Formula	Symmetry	Case	Functional	Result
MgBe3Se4	P-43m, No. 215	temperature: 300	Boltzmann equation in r²SCAN	mean lattice thermal conductivity at 300 K by the Boltzmann equation in r2SCAN 28.86 W/(m K); lattice thermal conductivity in r2SCAN at 300 K in the worst direction 28.9 W/(m K); ratio of the best direction's lattice thermal conductivity to the worst's at 300 K by the Boltzmann equation in r2SCAN 1.00; mean width of the phonons, as a share of their frequency, at 300 K by the Boltzmann equation in r2SCAN 0.67 %; share of the lattice thermal conductivity that is tunnelling between modes at 300 K by the Boltzmann equation in r2SCAN 0.70 %
LiGeBS4	I-4, No. 82	temperature: 300, grain: 20	HSE	lattice thermal conductivity along c at 300 K by the Boltzmann equation in HSE06 14.12 W/(m K)
AlTe	P-3m1, No. 164	-	r²SCAN+rVV10	formation energy -0.43 eV/atom
Y3SbO3	Pnma	-	r²SCAN	volume 18.6 Å³/atom
IrP2	P21/c	-	HSE	calculated least direct gap 2.12 eV
ThTc2H6	Pnma, No. 62	-	HSE	volume 8.5 Å³/atom
AlSiP	Pmn21, No. 31	-	r²SCAN+rVV10	bulk modulus 92 GPa
Hg2Sn17(211) surface	Fd-3m, No. 227	-	r²SCAN+rVV10	surface energy 0.66 J/m2
LiZr2RhIrCuSn2	R3m, No. 160	-	r²SCAN+rVV10	lattice thermal conductivity in its best direction at 300 K by the Boltzmann equation in r2SCAN 1.15 W/(m K)
Cs6SCl	C2/m	-	vdW-DF3-opt2	calculated band gap 0.00 eV
CuS2	Pa-3, No. 205	-	Meep, on r²SCAN	wire-grid extinction ratio at 193 nm 37.1 dB; wire-grid transmittance at 193 nm 22 %
Hf2Te	Pnma, No. 62	-	r²SCAN	density 12.12 g/cm³; energy above competing phases 91 meV/atom; cohesive energy 5.49 eV/atom; states at Fermi level 0.54 per eV per atom
AlTa4S8	F-43m, No. 216	-	r²SCAN+rVV10	net magnetic moment 0.00 μB/atom
Ta2RuH	Immm	-	rev-vdW-DF2	formation energy -0.12 eV/atom
Co3Ru	P-6m2	-	r²SCAN	density 9.97 g/cm³; energy above competing phases 150 meV/atom; cohesive energy 4.97 eV/atom; states at Fermi level 0.63 per eV per atom
BaCeAs2	Fd-3m, No. 227	-	r²SCAN+rVV10	net magnetic moment 0.00 μB/atom